Computed values

When a bilayer of GaSe-type Ga2SSe (S-Ga-Ga-Se from the bottom) on PtSe2 in AbC BaaB stacking (sites lettered from the bottom, anions in capitals, strained to a common lattice) is calculated with rev-vdW-DF2 (remark: not checked against measurements; sensitive to the choice of valence shells), the energy relative to AbC AccA stacking is -3.97 meV per unit cell and the interlayer spacing between the facing atomic planes is 3.036 Å.

When a bilayer of GaSe-type GaInS2 (S-Ga-In-S from the bottom) on SnSe2 with its upper layer shifted 5/12 of the cell's long diagonal from AbC CbbC stacking (sites lettered from the bottom, anions in capitals, strained to a common lattice, AbC AccA is at 1/3) is calculated with r2SCAN+rVV10 (remark: not checked against measurements), the energy relative to AbC AccA stacking is 8.11 meV per unit cell, the interlayer spacing between the facing atomic planes is 3.245 Å and the electrostatic potential step (vacuum above minus below) is -322.0 mV.

We ran r2SCAN+rVV10 on a bilayer of GaSe-type Ga2SSe (S-Ga-Ga-Se from the bottom) on SnS2 in AbC BaaB stacking (sites lettered from the bottom, anions in capitals, strained to a common lattice) (remark: not checked against measurements) and found that its energy relative to AbC AccA stacking is 2.34 meV per unit cell, its interlayer spacing between the facing atomic planes is 3.122 Å, its electrostatic potential step (vacuum above minus below) is 220.4 mV, its interlayer shear mode of rigid layers is 16.3 cm-1, its interlayer breathing mode of rigid layers is 29.0 cm-1 and its electron transfer from the lower layer to the upper is -0.29 ×10¹² cm⁻².

When a bilayer of GaSe-type Ga2SSe (Se-Ga-Ga-S from the bottom) on HfS2 with its upper layer shifted 5/12 of the cell's long diagonal from AbC CbbC stacking (sites lettered from the bottom, anions in capitals, strained to a common lattice, AbC AccA is at 1/3) is calculated with r2SCAN+rVV10 (remark: not checked against measurements), the energy relative to AbC AccA stacking is 8.78 meV per unit cell, the interlayer spacing between the facing atomic planes is 3.233 Å and the electrostatic potential step (vacuum above minus below) is -169.5 mV.

When a bilayer of GaSe-type GaInS2 (S-In-Ga-S from the bottom) on HfSe2 in AbC BaaB stacking (sites lettered from the bottom, anions in capitals, strained to a common lattice) is calculated with HSE06-D3(BJ) on r2SCAN+rVV10 geometries (remark: not checked against measurements; sensitive to the layer spacing, which this method didn't relax), the energy relative to AbC AccA stacking is 15.63 meV per unit cell.

When a bilayer of GaSe-type Ga2SeTe (Se-Ga-Ga-Te from the bottom) on ZrSe2 with its upper layer shifted 7/12 of the cell's long diagonal from AbC CbbC stacking (sites lettered from the bottom, anions in capitals, strained to a common lattice, AbC AccA is at 1/3) is calculated with r2SCAN+rVV10 (remark: not checked against measurements), the energy relative to AbC AccA stacking is 18.12 meV per unit cell, the interlayer spacing between the facing atomic planes is 3.287 Å and the electrostatic potential step (vacuum above minus below) is 341.0 mV.

We ran r2SCAN+rVV10 on an antiparallel bilayer of GaSe-type AlS on PtS2 in AbC CbbC stacking (sites lettered from the bottom, anions in capitals, strained to a common lattice) (remark: not checked against measurements) and found that its energy relative to AbC AccA stacking is 70.95 meV per unit cell, its interlayer spacing between the facing atomic planes is 3.794 Å and its electrostatic potential step (vacuum above minus below) is 60.5 mV.